First-principles data

PBEsol+D3 predicts that InGa2P2Sb (Cm, #8) has a harmonic mean of the directional hole effective masses of 0.084 m_e. r²SCAN+rVV10 gives rorisite (CaFCl) (P4/nmm) (under +1.2% of biaxial strain in the (001) plane) a computed width of the largest electronic gap close to EF of 6.262 eV and a computed energy of the lowest unoccupied state relative to the highest occupied state of 6.262 eV.